Computed values

formula  space group  case  method  calculated band gap Eg [eV]  experimental value
ordered Sn0.25Si0.75  P-3m1  -  WC  0.00  -
Cs4KCuO2Se  P4/mmm  -  DFT-PBEsol  0.80  -
AgCuZnGeSe4  I-4  with the lattice vectors of AgCuZnSnSe4  DFT-HSE06  0.92  -
NbV5  P-3m1  -  DFT-HSE06  0.00  -
ordered Ba0.5Ca0.5HOAt  Cm  -  DSH  4.83  -
Al3PSb2  I-4m2  under 6 GPa  DFT (LDA)  0.77  -
W3Ge4  I4/mmm  -  DFT-HSE06  0.00  -
Ti3N4 (titanium(IV) nitride)  Pnma  -  DFT-HSE06  0.94  Ti3N4 (phase not stated): optical gap 0.93 eV
SbSeCl  R3m  -  HSE06+D3(BJ)  1.47  -
gamma′-Ni3Al  Pm-3m  +1.2% biaxial strain in the (110) plane  r2SCAN+rVV10  0.00  unstrained Ni3Al (Cu3Au type, Pm-3m): band gap 0 eV (a metal, no gap)
ZnHfN2  P3m1  +1.5% uniaxial strain along [0001]  DD-r2SCANH  3.42  -
HgMg3S2Se2  Pmm2  -  DFT-HSE06  2.33  -
ordered Mg0.875Zn0.125  Fm-3m  -  DFT-r2SCAN  0.00  -
La3RuZn2  P4/mmm  -  DFT-r2SCAN  0.00  -
ordered Ba0.75Sr0.25HN  Imm2  -  DD-RSH-CAM  3.04  -
AgAu3TeSe  Cm  -  HSE06+D3(BJ)  0.54  -
Th2N2Se  P-3m1  +2% [1-100] uniaxial strain, lateral dimensions fixed  AK13  2.43  -
wurtzite GaN  P63mc  -  DD-r2SCANH  3.70  band gap 3.44 eV (wurtzite, 300 K)
Pt3Ge2  Cmcm  -  HISS  0.00  -
baddeleyite titanium dioxide  -  -  DFT-r2SCAN  2.70  TiO2 (phase not stated): band gap 3.2 eV
Al4Se3S3  Cm  +0.5% uniaxial strain along [001]  r2SCAN+D4  1.92  -
cubic germanium telluride  -  -  DFT-r2SCAN  0.18  GeTe (amorphous): optical gap 0.7 eV (298 K, Tauc gap)
In3Ga2AlAs6  P3m1  -  DFT-HSE06  0.74  -
Ta2Nb2MoP5  P-6m2  -  DFT-PBEsol  0.00  -
SrCd2O3  P-3m1  -  DFT-HSE06  2.01  -
CsInS2  I4/mcm  -  optB88-vdW  2.00  -
Mn2CoAl  F-43m  under uniaxial strain of -0.5% in the [001] direction  DFT-HSE06  0.00  -
BaTiN2  P4/nmm  -  RS-DDH  1.73  -
Cs3AuI2  Immm  -  MN15  4.67  -
Ba2LuVO6  Fm-3m  -  DFT (LDA)  1.43  -
BeZn3S4  R3m  -  DFT-PBEsol  2.54  -
Ba2CaS3  P-3m1  -  WC  1.95  -